Compound & Symmetry & Case & Theory & Remark & Formation energy [eV per atom] \\
\hline
ScSbRu2O6 & C2/m, #12 & - & mBEEF & doubtful: it includes the strain energy of another functional's geometry & -1.3 \\
Ge4SSeTe2 & R3m & R3m order with 30% unlike pairs & r2SCAN & - & -0.1 \\
CuUP2 & I4/mmm, #139 & - & HSE06 & doubtful: it includes the strain energy of another functional's geometry & -0.9 \\
Mo2SSeTe2 & R3m, #160 & - & r²SCAN+D3(BJ) & - & -0.6 \\
Zn4CuPt5 & P4/mmm, #123 & - & RPA@PBEsol & doubtful: it includes the strain energy of another functional's geometry & -0.5 \\
ZnCuRhMg & Pmmm, #47 & - & optPBE-vdW & - & -0.4 \\
Pb2Sr3Ba3SbGe3 & C2, #5 & - & GAM & - & -0.3 \\
D019 GaMn3 & P63/mmc, #194 & - & r2SCAN & - & -0.1 \\
ZnCaBaSe3 & P1, #1 & P1 order with 61% unlike pairs & PBEsol & - & -1.5 \\
Sc2SbS & R-3m, #166 & - & r2SCAN & - & -1.6 \\
Zr2LaMg3 & P4/mmm, #123 & - & vdW-DF-cx & doubtful: it includes the strain energy of another functional's geometry & 0.1 \\
OsRbF6 & R-3m, #166 & - & PBEsol & doubtful: two programs disagree under PBEsol & -2.2 \\
Ga2CuPS2 & I-4m2, #119 & - & HSE06 & - & -0.6 \\
PtZnLu2O6 & C2/m, #12 & - & PBEsol & - & -2.2 \\
In8As7Sb & P-4m2 & - & r²SCAN+SOC & - & -0.4 \\
Zr4HfC4As & I4/mmm, #139 & - & HSE06 & doubtful: it includes the strain energy of another functional's geometry & -0.9 \\